DFT results

crystal	system	functional	remark	energy relative to the average of the states with one more and one fewer electron (positive means this form is never stable) [eV]
amorphous InGaZnO_x (In/Ga/Zn molar ratio 1/4/1)	O vacancy with one H 4.3 Å away (charge 0; as H on metal; the missing O was bonded to 3 Ga; the metals nearest to the vacant site are Ga at 1.7 Å, Zn at 2.0 Å, In at 2.1 Å, Ga at 3.1 Å and Zn at 3.4 Å)	HSE06	not checked against measurements; a learned potential made the glass	1.54
amorphous InGaZnO_x (In/Ga/Zn molar ratio 1/1/2)	O vacancy with one H 4.0 Å away (charge 0; as H on metal; the missing O was bonded to 2 In and 2 Zn; the metals nearest to the vacant site are Ga at 1.8 Å, In at 2.0 Å, Zn at 2.1 Å, Zn at 2.8 Å and Zn at 3.3 Å)	HSE06	not checked against measurements; a learned potential made the glass; a separate and much higher structure than the next lower charge's	2.00